formula & symmetry & functional & result \\
\hline
RbOsO4F & C2/m, #12 & r²SCAN & ⟨q_Bader⟩(Rb) 0.93 e; ⟨q_Bader⟩(Os) 2.91 e; ⟨q_Bader⟩(O) -0.77 e; ⟨q_Bader⟩(F) -0.77 e \\
C8H16BrCoN4O5 & P21/m, #11 & r2SCAN+rVV10 & C 2p PDOS per atom integrated over occupied states 2.8; centre of gravity of the occupied C 2p states with respect to the top of the valence band -5.58 eV; O 2p PDOS per atom integrated over occupied states 4.6; centre of gravity of the occupied O 2p states with respect to the top of the valence band -5.02 eV; Br 4p PDOS per atom integrated over occupied states 5.5; centre of gravity of the occupied Br 4p states with respect to the top of the valence band -1.71 eV \\
PbInIO6 & P312, #149 & r2SCAN shifted to the HSE06 gap+SOC & direct-transition absorption onset at α = 1 × 10⁴ cm⁻¹ 3.20 eV; computed absorption onset energy minus bandgap 0.25 eV; direct-transition absorption onset at α = 10 × 10⁴ cm⁻¹ 3.64 eV; α at 589 nm (direct transitions only) 0.00 per μm; ideal solar cell efficiency for a 0.5 μm thick absorber with direct absorption only 2.6 % \\
Ti-Ta-Pd compound TiTaPd2 & P4/mmm, #123 & r²SCAN & bare intraband plasma frequency ħω_p 5.48 eV; lowest unscreened intraband plasma energy over electric-field directions 4.92 eV; position of the lowest plasmon resonance 12.59 eV; plasmonic FOM (−Re ε/Im ε) at 633 nm 0.62; fraction of incident sunlight absorbed by an opaque specimen 35 %; luminous transmittance T_lum for a 10 nm thin film 29 % \\
Na4Be(NH2)6 & Fdd2, #43 & r²SCAN & electric field gradient V_zz at Be 0.111 ×10²¹ V/m²; η of the EFG at Be 0.78; size of the Be NMR quadrupolar coupling C_Q 0.142 MHz; highest nuclear quadrupole resonance frequency of beryllium 0.078 MHz \\
RbLiWBr6 & C2/c & HSE & magnitude of the largest W magnetic moment within atomic spheres 1.35 Bohr magnetons \\
InV4Te8 & F-43m & r2SCAN+SOC & spin magnetization 0.23 T \\
barium copper aluminum germanide BaCuAlGe2 & I-4m2, #119 & r²SCAN & electric field gradient V_zz at Ge 10.8 ×10²¹ V/m²; η of the EFG at Ge 0.35; size of the Ge NMR quadrupolar coupling C_Q 51.4 MHz; highest nuclear quadrupole resonance frequency of germanium 8.48 MHz \\
Ca-Ag-Sn compound Ca4Ag3Sn & R-3m, #166 & r²SCAN & D(E_F) with spin-orbit interaction 0.44 per eV per atom \\
La3YBi4 & Cmmm & r2SCAN+rVV10 & real permittivity ε′ at 633 nm 10; imaginary relative permittivity (2nk) at 633 nm 11 \\
Na2PSeS2 & C2/m, #12 & r2SCAN shifted to the HSE06 gap & long-wavelength limit of the optical refractive index n_∞ 2.09; high-frequency dielectric constant 4.35; refractive index n (λ = 589 nm) 2.17; long-wavelength birefringence 0.149; birefringence Δn at 589 nm 0.163; V_d 18 \\
AuScGeS3 & Cmcm, #63 & HSE & computed minimum direct energy gap 1.35 eV; computed band-gap energy (incl. SOC) 1.11 eV; computed direct gap E_g,dir with spin-orbit coupling included 1.31 eV \\